| Compound | Space group | System | Functional | Remark | Result |
|---|---|---|---|---|---|
| CdInAlSe4 | I-4 | P substituting for Se, 1 in 20 | LDA | - | total spin magnetic moment of the cell 1 Bohr magnetons; maximum spin magnetic moment on a single atom 0.648 Bohr magnetons |
| indium monosulfide (InS) | - | indium-site tin (Sn_{In}) in a sheet, site fraction 1/18 | HSE06 | doubtful | total spin magnetic moment of the cell 1 Bohr magnetons |
| IrCs2OCl5 | Cmcm | oxygen-site fluorine (F_{O}), site fraction 1/4 | r²SCAN | - | total spin magnetic moment of the cell 7 Bohr magnetons; maximum spin magnetic moment on a single atom 0.847 Bohr magnetons |
| MgFePO5 | P1 | neutral H interstitial, 32-atom cell | r²SCANh | doubtful | total spin magnetic moment of the cell 0.001 Bohr magnetons; maximum spin magnetic moment on a single atom 3.987 Bohr magnetons |
| orthorhombic yttrium nickelate perovskite | - | yttrium-site chromium (Cr_{Y}), site fraction 1/8 | r²SCAN | - | total spin magnetic moment of the cell 11 Bohr magnetons; maximum spin magnetic moment on a single atom 2.485 Bohr magnetons |
| wakefieldite (yttrium orthovanadate) | - | vanadium-site zinc (Zn_{V}), site fraction 1/8 | TASK | - | total spin magnetic moment of the cell 2.984 Bohr magnetons; maximum spin magnetic moment on a single atom 0.563 Bohr magnetons |
| Sn2RbCl5 | I4/mcm | tin-site gallium (Ga_{Sn}), 25% Ga doping | SCAN | - | total spin magnetic moment of the cell 1 Bohr magnetons; maximum spin magnetic moment on a single atom 0.406 Bohr magnetons |
| Zn5Cd5S8Te2 | P1 | cadmium-site antimony (Sb_{Cd}) (site 5 of 5), site fraction 1/10 | GGA-PBEsol | doubtful: it relaxed to a cell whose proportions differ from the given one's by over 8% | total spin magnetic moment of the cell 0.889 Bohr magnetons; maximum spin magnetic moment on a single atom 0.227 Bohr magnetons |
| NpNa3O4 | Fmmm | oxygen-site fluorine (F_{O}) (site 2 of 3), site fraction 1/16 | PBEsol+U+D4 | - | total spin magnetic moment of the cell 9 Bohr magnetons; maximum spin magnetic moment on a single atom 2.122 Bohr magnetons |
| CsAsH2 | Cm | neutral missing arsenic atom (V_{As}), calculated in a cell of 48 atoms | HSE06 | doubtful | total spin magnetic moment of the cell 1 Bohr magnetons |
| CoAgCl3 | - | neutral missing chlorine atom (V_{Cl}) (site 1 of 3) in a sheet, calculated in a cell of 20 atoms | GGA-PBEsol | not the ground state | total spin magnetic moment of the cell 11 Bohr magnetons; maximum spin magnetic moment on a single atom 2.364 Bohr magnetons |
| Zr3S4Se2 | P-3m1 | zirconium-site vanadium (next to 6 S), 8.33% V doping | rVV10 | - | total spin magnetic moment of the cell 1.087 Bohr magnetons; maximum spin magnetic moment on a single atom 1.141 Bohr magnetons |
| Mg2CdZn3Te6 | P1 | neutral Zn vacancy (site 2 of 3), 24-atom cell | PBEsol+D3(BJ) | doubtful: the moment doesn't fit the electron count, so bands are partly filled on this k-mesh | total spin magnetic moment of the cell 1.217 Bohr magnetons; maximum spin magnetic moment on a single atom 0.131 Bohr magnetons |
| Pt2IrMn | P4/mmm | neutral manganese antisite on the iridium site (Mn_{Ir}), calculated in a cell of 32 atoms | HSE12s | doubtful: the run may have ended in a false, metastable or unconverged electronic or spin state | total spin magnetic moment of the cell 5.035 Bohr magnetons |
| PtLi8O6 | R-3 | lithium-site manganese (Mn_{Li}) (12-fold site), 6.25% Mn doping | GGA-PBEsol | - | total spin magnetic moment of the cell 4 Bohr magnetons; maximum spin magnetic moment on a single atom 3.116 Bohr magnetons |
| wolframite-type InVO4 | P2/c | Te substituting for V, 1 in 4 | LDA+U | - | total spin magnetic moment of the cell 1.001 Bohr magnetons; maximum spin magnetic moment on a single atom 0.603 Bohr magnetons |
| barium orthovanadate (Ba3V2O8) | R-3m | vanadium-site tellurium (Te_{V}), 12.5% Te doping | SOGGA | - | total spin magnetic moment of the cell 1 Bohr magnetons; maximum spin magnetic moment on a single atom 0.185 Bohr magnetons |
| Cu2ZnSnS4 | I-4 | Ni substituting for Sn, 1 in 5 | r²SCAN+rVV10 | - | total spin magnetic moment of the cell 2 Bohr magnetons; maximum spin magnetic moment on a single atom 1.283 Bohr magnetons |
| TlYNa2Br6 | R3 | neutral missing bromine atom (V_{Br}) (site 1 of 2), calculated in a cell of 40 atoms | GGA-PBEsol | - | total spin magnetic moment of the cell 1 Bohr magnetons; maximum spin magnetic moment on a single atom 0.135 Bohr magnetons |
| AgRbC2 | P4/mmm | carbon-site arsenic (As_{C}), site fraction 1/16 | GGA-PBEsol | - | total spin magnetic moment of the cell 1 Bohr magnetons; maximum spin magnetic moment on a single atom 0.318 Bohr magnetons |
| Cu2Y2Te | P-6m2 | copper-site manganese (Mn_{Cu}) (site 2 of 2), 5.56% Mn doping | r²SCAN | doubtful | total spin magnetic moment of the cell 4.219 Bohr magnetons |
| L10 CoPt | P4/mmm | Na substituting for Co, 1 in 16 | HSE06 | doubtful: the run may have ended in a false, metastable or unconverged electronic or spin state | total spin magnetic moment of the cell 37.98 Bohr magnetons |
| cesium chromium triiodide (CsCrI3) | Pbcn | iodine-site selenium (Se_{I}) (site 1 of 2), site fraction 1/24 | BLYP | - | total spin magnetic moment of the cell 31 Bohr magnetons; maximum spin magnetic moment on a single atom 3.672 Bohr magnetons |
| 2H-BaNiO3 | P63/mmc | Cd substituting for Ni, 1 in 6 | vdW-DF | - | total spin magnetic moment of the cell 1.99 Bohr magnetons; maximum spin magnetic moment on a single atom 0.230 Bohr magnetons |